First-principles data

1. ScTa3Nb4 in P4/mmm: PBEsol bulk elastic modulus 163 GPa
2. LaAlGe in P6̄m2: HISS min. optical phonon freq. at Γ (imag. as negative) -31.93 1/cm
3. ordered Hf₀.₅Zr₀.₅NbGe in I4mm: r²SCAN ρ 9.028 g/cm3, average distance from each atom to its closest neighbor 2.766 Å, length of lattice vector a 3.855 Å, c 14.87 Å, mean bond length between the Zr site and its 5 nearest neighbours 2.793 Å
4. CdIn₂GeSb₂As₂ in Fmm2: r²SCAN average volume per atom 30.1 Å^3/atom
5. La₂GeMoO₈ in I4̄, +1.6% biaxial strain in the (001) plane: revM06 calculated E_gap 6.05 eV
6. VMo in Fd3̄m: LDA E_f -0.11 eV per atom
7. CuAlSn in F4̄3m: r²SCAN E_f -0.04 eV per atom
8. MnTe in Cmc2₁, +2.4% biaxial strain in the (100) plane: HSE06 magnetic moment per atom 0.00 μB per atom
9. TaPt₅ in C2/m, +1.5% biaxial strain in the (001) plane: HSE06 calculated E_gap 0.00 eV
10. Ba₂CaPbS₄ in P2/m: r²SCAN (remark: without LO-TO splitting) highest optical phonon frequency at Γ 246 1/cm
11. ordered Sr₂Ge₀.₅Sn₀.₅ in R3̄m: r²SCAN ρ 3.745 g/cm3, average distance from each atom to its closest neighbor 3.346 Å, length of lattice vector a 5.543 Å, c 27.09 Å, average Sr-site bond length (first coordination sphere) 3.598 Å
12. InTa₃B₈ in P6/mmm: HSE06 min. optical phonon freq. at Γ (imag. as negative) -44.63 1/cm
13. CuAgPb2N2O2 in Pm: HSE06 (remark: doubtful: it relaxed to a cell whose proportions differ from the given one's by over 8%) calculated E_gap 0.00 eV
14. FeSi-type RuSi, -3% biaxial strain in the (111) plane: PET-MAD-S 1.6 (machine-learned potential) elastic strain energy 24.92 meV atom⁻¹, average in-plane stress (tensile positive) -10.46 GPa
15. CaCuPN in P4/nmm: r²SCAN average volume per atom 14.2 Å^3/atom
16. MgHfAuZn in F4̄3m: HSE06 min. optical phonon freq. at Γ (imag. as negative) 95.57 1/cm